Q: What does HSE06 ΔSCF on r²SCAN+rVV10 geometries give for an F atom (in F5Mo; bonded to Mo, and to Al of the surface; one of 3 alike) of the adsorbed product of the step MoF6 → MoF5* + F* on Al2O3(0001) (α phase, clean surface) (adsorbed at an areal density of 0.73/nm²) (remark: its lab check passed, but had no case like this; the product may have lower forms; less sure, as electrons probably drifted into a level that the hole pulls down)?
A: The core-level F 1s binding energy (from the vacuum level of the adsorbate-free surface, calibrated to one measured line) is 690.94 eV.

Q: What does r²SCAN ΔSCF on r²SCAN+rVV10 geometries give for an F atom (in a molecule with no bond to the surface; bonded to C; one of 6 alike) of intact adsorbed hexafluoroacetylacetone (enol) on a-SiO2 (4.1 OH/nm²) (adsorbed at an areal density of 0.69/nm²) (remark: its lab check passed, but had no case like this; one small patch, and a learned potential made the glass; the surface is metastable, as it has a lower form)?
A: The core-level F 1s binding energy (from the vacuum level of the adsorbate-free surface, calibrated to one measured line) is 693.95 eV.

Q: What does r²SCAN ΔSCF on r²SCAN+rVV10 geometries give for an F atom (in CHF2; bonded to C; one of 2 alike) of reacted CF2 (turned into CHF2 (with H from the slab, on Ru)) on Ru(0001), with a full layer of H in fcc hollows (coverage 0.99 per nm²) (remark: its lab check passed, but had no case like this; other products may be lower)?
A: The core-level F 1s binding energy (from the Fermi level, calibrated to one measured line) is 685.62 eV.

Q: What does PBEsol ΔSCF on r²SCAN+rVV10 geometries give for an F atom (bonded to Mo; F-Mo 1.82 Å; one of 2 alike) of intact adsorbed MoF6 on bare monoclinic HfO2(-111) (coverage 0.76 per nm²) (remark: its lab check passed, but had no case like this; at best metastable, as a reacted form is lower; less sure, as electrons probably drifted into a level that the hole pulls down)?
A: The core-level F 1s binding energy (from the vacuum level of the adsorbate-free surface, calibrated to one measured line) is 690.86 eV.

Q: What does RPBE ΔSCF on r²SCAN+rVV10 geometries give for an F atom (bonded to H, and to Mo of the surface) of intact adsorbed HF on clean Mo(110) (adsorbed at an areal density of 0.89/nm²) (remark: its lab check passed, but had no case like this; at best metastable, as a reacted form is lower)?
A: The core-level F 1s binding energy (from the Fermi level, calibrated to one measured line) is 686.04 eV.

Q: What does HSE06 ΔSCF on r²SCAN+rVV10 geometries give for an F atom (in ClF2; bonded to Cl, and to In of the surface) of reacted ClF3 (split into ClF2 (on In and O) and F (on Zn)) on clean amorphous InGaZnO4 (adsorbed at an areal density of 0.86/nm²) (remark: its lab check passed, but had no case like this; one small patch, and a learned potential made the glass; other products may be lower; less sure, as electrons probably drifted into a level that the hole pulls down)?
A: The core-level F 1s binding energy (from the vacuum level of the adsorbate-free surface, calibrated to one measured line) is 690.91 eV.

Q: What does RPBE ΔSCF on r²SCAN+rVV10 geometries give for an F atom (bonded to Al and 2 Ru of the surface) of reacted SF4 (split into FS (on Ru), F (on Al) and 2 × F (on Al and Ru)) on bare (110) face of RuAl (adsorbed at an areal density of 1.00/nm²) (remark: its lab check passed, but had no case like this; other products may be lower)?
A: The core-level F 1s binding energy (from the Fermi level, calibrated to one measured line) is 684.17 eV.

Q: What does r²SCAN ΔSCF on r²SCAN+rVV10 geometries give for an F atom (in C4F6; bonded to C; F-C 1.37 Å; one of 3 alike) of reacted hexafluorobutadiene (inserted into a surface Ge-Si bond) on Si0.5Ge0.5(100)(2×1) surface with one hydrogen atom bonded to each end of every dimer (adsorbed at an areal density of 0.82/nm²) (remark: its lab check passed, but had no case like this; one random arrangement of the alloy; other products may be lower)?
A: The core-level F 1s binding energy (from the vacuum level of the adsorbate-free surface, calibrated to one measured line) is 691.37 eV.

Task: estimate the HSE06 ΔSCF on r²SCAN+rVV10 geometries result for an F atom (bonded to Si of the surface; one of 2 alike) of reacted F2 (split into 2 × F (on Si)) on Si(111), with one H on each top Si atom (coverage 0.87 per nm²) (remark: other products may be lower).
Answer: core-level F 1s binding energy (from the vacuum level of the adsorbate-free surface, calibrated to one measured line) 690.12 eV